## Ta$_{4}$Os$_{3}$Ru [C2, no. 5]
PET-MAD-S 1.6 (machine-learned potential) results
B$_{0}$: 204 GPa

## SrCa$_{5}$Se$_{6}$ [C2/m, no. 12]
PBEsol results
B$_{0}$: 51 GPa

## In5P2As3 [C2]
PBEsol results
B$_{0}$: 59 GPa

## Ca4Ag3Bi [R-3m]
PBEsol results
B$_{0}$: 41 GPa

## PtTeSe$_{4}$ [P-1, no. 2]
rVV10 results
B$_{0}$: 37 GPa

## Au$_{9}$Cu$_{2}$Ag [Cmmm, no. 65]
r2SCAN results
B$_{0}$: 148 GPa

## RhClI$_{2}$ [C2/m, no. 12]
rVV10 results
B$_{0}$: 23 GPa

## Co$_{7}$NiCu$_{4}$ [P3m1, no. 156]
EAM (force field) results
B$_{0}$: 154 GPa